Simulation summary

Formula	Case	Method	Remark	Harmonic ν_max of H [cm-1]	Bader charge of the hydrogen atom [e]
an O vacancy holding one H in amorphous Ga-Zn oxide (Ga:Zn = 5:1)	charge +1, with H bonded to Ga at 1.62 Å, Ga at 1.67 Å, and 2.57 Å from the nearest O	r2SCAN meta-GGA	a learned potential made the glass; this method's wavenumbers just missed their lab check	2013	-0.46
substitutional H on an O site (H_O) in low-density amorphous InGaZnO4 (4.75 g/cm³)	charge -1, with H bonded to Ga at 1.61 Å, Zn at 1.74 Å, and 2.71 Å from the nearest O	r2SCAN meta-GGA	a learned potential made the glass; this method's wavenumbers just missed their lab check	1801	-0.44
interstitial H in amorphous Ga-Zn oxide (Ga:Zn = 1:2)	charge -1, with H bonded to Ga at 1.66 Å, Zn at 1.68 Å, and 2.56 Å from the nearest O	r2SCAN meta-GGA	a learned potential made the glass; this method's wavenumbers just missed their lab check	1700	-0.44
H_i in a-In-Ga-Zn-O (In:Ga:Zn = 1:3:2)	charge -1, with H bonded to Ga at 1.88 Å, In at 1.89 Å, Zn at 1.96 Å, and 2.33 Å from the nearest O	r2SCAN meta-GGA	a learned potential made the glass; this method's wavenumbers just missed their lab check	1430	-0.48